Q: What does transition-state theory with Eckart tunneling on PW6B95-D3(BJ)//ωB97X-D3(BJ) give for the abstraction reaction SiCl(CH3)3 + NH2 → SiCl(CH2)(CH3)2 + NH3 in the gas phase?
A: The log10(k_∞/cm³ molecule⁻¹ s⁻¹) at 100 °C is -15.8, the log10(k_∞/cm³ molecule⁻¹ s⁻¹) at 200 °C is -15.4, the log10(k_∞/cm³ molecule⁻¹ s⁻¹) at 300 °C is -15.0 and the log10(k_∞/cm³ molecule⁻¹ s⁻¹) at 400 °C is -14.7.

Q: What does PBEsol at r²SCAN's lattice give for the H–vacancy complex (H_i–V_B) in zinc blende BN (charge -1, C1 but nearly C3v symmetry, local vibrational mode: the highest of 2, mainly a stretch of N-H)?
A: The ν_harm is 2838 cm^-1.

Q: What does DFT-r2SCAN give for an O atom (bonded to 3 Ga; 3.81 Å from the defect) at interstitial H (charge +1; as a hydroxyl; nearest metals Ga at 2.5 Å, Ga at 2.6 Å, In at 2.8 Å, Ga at 2.8 Å and Ga at 2.8 Å) in indium gallium oxide (amorphous, 1 In per 5 Ga) (remark: not checked against measurements; a learned potential made the glass; includes a lasting rearrangement of the glass; without the cell's charged background, about 0.2 eV higher per unit of positive charge; with the core hole its sign may differ)?
A: The O 1s BE shift (initial state only) vs. mean O BE of the defect-free film is 0.50 eV and the initial-state O 1s core-level binding energy shift relative to the same atom in the defect-free structure is -0.01 eV.

Q: What does DFT-PBEsol give for the band of the Si-H stretch of SiH bonded to three Si (one mode per cell) at the reacting site after the step SiH2Cl2(g) → SiHCl2* + H* (at an adatom and the nearest rest atom (bare Si and bare Si)) on clean Si(111)-2×2 with adatoms (1.5 nm² cell) (remark: the product may have lower forms)?
A: The average length of the bonds undergoing the stretching vibration is 1.506 angstrom.

Q: What does r²SCAN+rVV10 on rescaled rev-vdW-DF2 geometries give for S_Ti in Ti5Si3(0001) (Si/Ti-terminated, site depth 5.1 Å) (relaxed S position: off-site) (remark: the same calculation in rev-vdW-DF2 missed its lab check on pure metals; the slab may have a lower magnetic state)?
A: The reaction energy for substituting S for Ti, consuming H2S(g) and releasing H2(g) and Ti(s) is 0.43 eV.

Q: What does DFT-HSE06 give for an N vacancy with 2 H atoms added near the interface between Si3N4 and Si(001) (3.7 Å from interface 1 on the amorphous Si3N4 side) (remark: one site in one model; the passivant doesn't stay bonded at the defect; not checked against measurements)?
A: The total detachment energy of 2 H to free atoms at unchanged charge state +1 is 5.23 eV, the E_b(2 H), free-atom reference, positive if bound, E_F at E_V(Si) is 5.23 eV and the energy to remove 2 H atoms to the free-atom limit, Fermi level at the Si midgap is 5.23 eV.

Q: What does detailed balance with unit sticking on optB88-vdW//rev-vdW-DF2 give for CH3C(CH3)NH adsorbed on the Al-terminated NiAl(100) surface (remark: the same calculation in rev-vdW-DF2 missed its lab check on binding energies)?
A: The log10(k_des/s⁻¹) at 200 °C is -8.3, the log10(k_des/s⁻¹) at 300 °C is -3.6 and the log10(k_des/s⁻¹) at 400 °C is -0.3.

Task: estimate the DFT-r2SCAN result for ZrN (space group Fm-3m) (uniaxial deformation normal to the (111) planes, Poisson effect suppressed) (remark: past the first instability in r2SCAN).
Answer: length of the most stretched Zr–N bond at 18% tensile strain 2.438 angstrom, length of the most stretched Zr–N bond at 21% tensile strain 2.464 angstrom, length of the most stretched Zr–N bond at 24% tensile strain 2.490 angstrom, length of the most stretched Zr–N bond at 27% tensile strain 2.516 angstrom, length of the most stretched Zr–N bond at 30% tensile strain 2.543 angstrom and length of the most stretched Zr–N bond at 33% tensile strain 2.570 angstrom

Q: What does r²SCAN with half a core hole give for an O atom (neighbours Ga at 1.89 Å (which has 4 O), Ga at 1.94 Å (5 O), Zn at 1.99 Å (3 O), Zn at 2.18 Å (4 O); 2.5 Å from the defect) at an O vacancy (charge 0; the missing O was bonded to 1 Ga and 3 Zn; nearest metals Zn at 1.5 Å, Ga at 1.7 Å, Zn at 1.8 Å, Zn at 2.5 Å and Ga at 3.3 Å) in gallium zinc oxide (amorphous, 1 Ga per 1 Zn) (spectral broadening 1 eV, measured ZnO peak used as the energy calibration standard) (remark: such values missed their lab check; a learned potential made the glass)?
A: The oxygen K-edge photoabsorption onset (defined by σ reaching 0.25 Mb) is 532.73 eV, the center of gravity of the O K-edge absorption from 528 to 548 eV is 539.34 eV, the X-ray absorption peak energy E_p (O K edge, 1st of 4 peaks) is 534.7 eV, the photon energy of O K-edge absorption peak 2 of 4 is 538.6 eV, the O K-edge absorption peak energy (3rd of 4 peaks) is 544.2 eV and the oxygen K-edge absorption peak energy (4th of 4 peaks) is 546.9 eV.

Q: What does r²SCAN molecular dynamics give for the recoil ejection of H from the surface of OH/NH-terminated β-Si3N4(0001) (6.0 and 6.0 nm⁻², respectively) (5.403 eV H recoil perpendicular to and away from the surface, site 0.69 Å below the outermost atom, 1 H–N surface bond, cell area 1.50 nm², 0 K, one run)?
A: The kinetic energy of H along the surface normal at t = 1.77 fs is 3.70 eV, the kinetic energy of H along the surface normal at t = 4.14 fs is 1.41 eV, the kinetic energy of H along the surface normal at t = 8.88 fs is 0.30 eV, the kinetic energy of H along the surface normal at t = 15.84 fs is 0.22 eV, the kinetic energy of H along the surface normal at t = 24.07 fs is 0.25 eV and the kinetic energy of H along the surface normal at t = 31.26 fs is 0.24 eV.

Task: estimate the DFT-r2SCAN result for a Ga-site vacancy with 3 H atoms added, near the interface of Al2O3 on (0001) GaN (0.8 Å from the Al2O3/Ga-face GaN(0001) interface (interface 1), on the GaN side) (remark: one site in one model; includes a wider rearrangement of the stack; not checked against measurements).
Answer: binding energy (positive if bound) relative to 3 separate atoms of interstitial H 5.1 Å into the GaN (Fermi level at the CBM of GaN) 9.26 eV

Q: What does RPBE//r²SCAN+rVV10 give for the reaction OH* + EtOH → OEt* + H2O (surface group's replacement) on hydroxylated (001) surface of anatase TiO2, bearing 4.7 terminal OH groups per square nanometre (periodic surface cell, 1.28 nm²) (remark: not checked against measurements)?
A: The E_ads before reaction (negative = bound) is -0.34 eV, the reaction energy with both reactants and products at infinite separation is 0.09 eV, the E(adsorbed products) − E(separated reactants), before desorption is 0.55 eV and the E_des of the gaseous product is -0.46 eV.

Task: estimate the ωB97M(2) with measured sublimation enthalpies result for the reaction WO2Cl2(g) + CH3OH(g) → W(s) + CO2(g) + 2 HCl(g) + H2O(g) (remark: the same calculation in ωB97M-V missed its lab check).
Answer: reaction enthalpy at 298 K 1.32 eV

Q: What does r²SCAN+rVV10 give for Ir(111) slab, initially bare, with O surface coverage of 11.8 atoms per square nanometre (0.76 nm^2 surface supercell) (remark: a rebuilt layer, which a real surface needn't reach; this method missed its lab check on level shifts)?
A: The work function is 6.49 eV and the work function change upon surface modification is 0.84 eV.

Q: What does r²SCAN ΔSCF on r²SCAN+rVV10 geometries give for a surface Zn atom (bonded to 4 O; 1.3 Å below the adsorbate-free surface's top heavy atom; Zn-O 1.95 to 2.03 Å) beside the adsorbed product of the step OH* + AcOH → OAc* + H2O on hydroxylated wurtzite ZnO(0001), with 5.6 bridging OH per nm² (coverage 0.92 per nm²) (remark: the slab has an unscreened polarization field; the slab's own field lowers the top's lines by roughly 0.2 eV against the substrate's; its calibration, in a metal, may not carry over; the product may have lower forms)?
A: The Zn 2p3/2 binding energy (referenced to the vacuum level of the adsorbate-free surface, calibrated to one measured line) is 1024.34 eV.

Q: What does r²SCAN with HSE06 band edges give for Sn on S's site in Zn4SeS3 (space group P-43m) (an ordered alloy) (remark: a further charge may be stable)?
A: The q_max (stable charge states) is 4 e.

Q: What does PBE0-D3(BJ) on r²SCAN+rVV10 geometries give for the reaction Hf-O + H2 → Hf-H + H-O of one molecule with one Hf-O bond in amorphous Hf2Si2O5N2 (at one 2.21 Å bond picked for a low transition state, with the attacked Hf bonded to 6 O, and the leaving O to 3 Hf at angles of 99° and 137° to the bond) (remark: barely checked against measurements; a learned potential made the glass; other bonds change too; probably about 0.2 eV too low, to judge by coupled cluster on molecules; the search is unsure in glasses with a metal; the attacked bond doesn't fully break; a higher saddle may lie on the way)?
A: The energy of the transition state with respect to the separated reactants (free molecule and glass) is 0.68 eV and the activation energy relative to the molecule's lowest-energy state next to the bond is 0.93 eV.

Q: What does r²SCAN ΔSCF give for a Ga atom (neighbours O at 1.84, 1.94, 1.95, 1.99 and 2.11 Å; nearest metal Zn at 2.90 Å) in gallium zinc oxide (amorphous, 1 Ga per 5 Zn) (quenched structure 3, no defects) (remark: not checked against measurements; a learned potential made the glass)?
A: The core-electron binding energy shift ΔCEBE of Ga 2p from the Ga mean in the defect-free film is 0.11 eV.

Task: estimate the r²SCAN ΔSCF on r²SCAN+rVV10 geometries result for a C atom (bonded to O and 2 C) of intact adsorbed acetylacetone (enol) on clean Pt(111) surface (θ = 0.94 nm⁻²) (remark: its lab check passed, but had no case like this).
Answer: BE(C 1s) relative to the Fermi edge with single-line experimental calibration 285.74 eV

Q: What does DFT-r2SCAN give for a Ga atom (bonded to 5 O; to 4 O without the defect; 2.47 Å from the defect) at interstitial H (charge -1; as a hydroxyl; nearest metals Ga at 2.5 Å, Zn at 2.5 Å, Ga at 2.5 Å, Ga at 2.5 Å and Ga at 2.7 Å) in amorphous In-Ga-Zn oxide (In:Ga:Zn = 1:4:1) (remark: not checked against measurements; a learned potential made the glass; metals trap two of the electrons, and in HSE06 such forms are almost never as stable as charge +1; includes a lasting rearrangement of the glass; without the cell's charged background, about 0.2 eV higher per unit of positive charge; with the core hole its sign may differ)?
A: The Ga 1s BE shift (initial state only) vs. mean Ga BE of the defect-free film is 0.09 eV and the initial-state Ga 1s core-level binding energy shift relative to the same atom in the defect-free structure is -0.38 eV.

Q: What does ωB97M-V/SMD//B3LYP-D4 give for TS2, oxidation of Si-Si by H2O2 in water, cluster SiH2(SiH3)-SiH3 (silicon model) (1 further explicit water, etchant at 1 mol/L, multistep oxidation; at this point: Si-O forms, Si-Si breaks and O-O breaks)?
A: The WBI(Si–Si_leaving) is 0.88, the intrinsic atomic orbital partial charge on the central silicon atom is 0.17 e, the q_IAO(leaving Si) is 0.56 e and the Wiberg bond order of the Si–O bond being formed is 0.09.

Task: estimate the r²SCAN+rVV10//rev-vdW-DF2 result for the reaction Ru(C6H6)(chd)* → Ru(cyclo[CCHCHCHCHCH])(chd)* + H* on Al/Ru-terminated RuAl(110) (chd: 1,3-cyclohexadiene) (remark: this method puts whole depositions too far uphill; an adsorbate's ring lies on the surface, and has nearly left its metal; the slab's lower magnetic state isn't used).
Answer: reaction energy for separately adsorbed reactants and products -2.77 eV

Q: What does LAK with a full core hole on r²SCAN geometries give for an O atom (neighbours Ga at 1.87 Å (which has 4 O), Zn at 2.00 Å (4 O), In at 2.04 Å (4 O); 2.48 Å from the defect) at an O vacancy (charge +2; the missing O was bonded to 1 In, 1 Ga and 1 Zn; nearest metals In at 2.2 Å, Ga at 2.3 Å, Zn at 2.4 Å, Zn at 3.2 Å and Zn at 3.3 Å) in amorphous In-Ga-Zn oxide (In:Ga:Zn = 1:1:2) (1 eV broadening, energy scale calibrated to ZnO's measured peak) (remark: not checked against measurements; a learned potential made the glass)?
A: The O K-edge XAS peak cross-section (1st of 3 peaks) is 0.39 Mb, the O K-edge absorption cross section at the 2nd of 3 peaks is 1.04 Mb and the oxygen K-edge X-ray absorption cross section at peak 3 of 3 is 0.42 Mb.

Q: What does B3LYP-D4/C-PCM give for the first intermediate in the aqueous cleavage of the Si-O bond of Si(OSiH3)2(OH)-OH (a cluster model of SiO2) by H2PO4⁻ (3 further explicit waters, etchant at 1 mol/L, associative path; at this point: adduct)?
A: The interatomic distance r(Si-O) for the bond to the departing group is 1.656 angstrom.

Q: What does r²SCAN+rVV10 give for the TiC/ZnO/TiC stack in short circuit ((0001)-oriented wurtzite film, Ti-terminated (111) electrodes) (8 cation planes thick, rock-salt TiC strained to fit the film, single domain, at the interface that the polarization points toward) (remark: not checked against measurements; the electrode is strained by up to 5.7%; an interface reacted; the film reconstructed here)?
A: The areal density of O(film)–Ti(electrode) contacts is 33.3 per nm², the shortest O(film)–Ti(electrode) distance is 2.14 angstrom and the mean contact distance d(O_film–Ti_electrode) is 2.15 angstrom.

Task: estimate the optB86b-vdW result for a parallel bilayer of WSi2N4 in AbBcBbA BcCaCcB stacking (under a vertical pressure of 4 GPa, sites lettered from the bottom, anions in capitals) (remark: not checked against measurements).
Answer: interlayer spacing d (between the facing atomic planes) 2.719 angstrom, out-of-plane potential difference (top minus bottom, in vacuum) 264.9 mV, interlayer C-mode frequency (rigid-layer approximation) 22.0 cm^-1, wavenumber of the rigid-layer breathing mode 42.5 cm^-1 and atom-averaged electrostatic potential of the upper layer minus that of the lower layer 258.3 mV

Task: estimate the r²SCAN + one-dimensional multiphonon theory with HSE06 coupling result for the Cd–Cd complex (Cd_Ga–Cd_Ga) in hexagonal GaN (total magnetic moment 2 μB for q = 0 and 1 μB for q = -1) (remark: from an extrapolated curve; near or past the s-wave limit, so it only shows fast capture; such values missed their lab check badly, and real capture can be far faster).
Answer: direct NMP hole capture cross section, 300 K, charge state -1 3.1e-13 cm²

Q: What does DFT-r2SCAN give for AlN (P63mc) with Se on 1.39% of the N sites (6.7×10²⁰ cm⁻³) (periodic array of neutral dopants, at the undoped r2SCAN lattice, site symmetry m, no spin-orbit coupling) (remark: not checked against measurements; other states lie between the host-like edges)?
A: The calculated doping-induced change in the separation of the host-like conduction and valence band edges is 0.001 eV.

Q: What does DFT-HSE06 give for missing O atom near the interface of amorphous ZrO2 with amorphous SiO2 (3.0 Å from interface 2 in a-ZrO2, coordinated by 4 Zr) (remark: one site in one model; a metastable level; the glass itself may hold the carrier; this method missed its lab check)?
A: The charge transition level above the a-ZrO2 VBM for +1 → 0, at the fixed geometry of the initial charge state is 5.28 eV, the Franck-Condon relaxation energy in charge state 0 after the vertical transition from +1 is 0.89 eV, the charge transition level above the a-ZrO2 VBM for 0 → +1, at the fixed geometry of the initial charge state is 3.37 eV, the Franck-Condon relaxation energy in charge state +1 after the vertical transition from 0 is 1.02 eV and the mass-weighted structural difference between the equilibrium geometries in charge states +1 and 0 is 3.4 amu^½ Å.

Task: estimate the PBEsol ΔSCF on HSE06 geometries result for a Ge atom (bonded to 1 Si at 2.50 Å and 2 Ge at 2.54 to 2.56 Å; 0.0 Å from the defect's centre; 0.1 Å into the Si0.25Ge0.75 from the interface) at a Ge dangling bond (backed by two Ge and one Si) (charge -1; 0.1 Å into the Si0.25Ge0.75 from the interface) in a stack of SiO2/Si0.25Ge0.75(001) stack (unstrained substrate) (remark: atoms' shifts narrowly missed their lab check; one small model of the interface; the alloy is an ordered stand-in).
Answer: ΔE_B(Ge 2p) with respect to the mean E_B inside the Si0.25Ge0.75 without the defect -1.04 eV, Ge 2p core-level shift in the initial-state approximation, relative to the average for atoms inside the Si0.25Ge0.75 in the absence of the defect -1.24 eV and final-state contribution to the Ge 2p binding-energy shift relative to the mean line inside defect-free Si0.25Ge0.75 0.20 eV

Task: estimate the DFT-r2SCAN result for the vacancy–B complex (V_Be–B_Be) in wurtzite BeO (space group P6_3mc) (charge -1, Cs symmetry, atom: the defect's B, with 4 O as neighbours).
Answer: highest single-atom vibrational wavenumber with all other atoms frozen 955 cm^-1, second-highest vibrational wavenumber from the single-atom partial Hessian (all other atoms frozen) 773 cm^-1 and Einstein wavenumber along the softest principal axis (all other atoms fixed) 765 cm^-1

Q: What does optB88-vdW//rev-vdW-DF2 give for the reaction cyclo[CH(Si)CHCHCHCH]* → (Cp)* + Si* on Si-terminated HfSi(210) (axes b < c < a) (remark: not checked against measurements)?
A: The reaction energy for separately adsorbed reactants and products is -0.91 eV.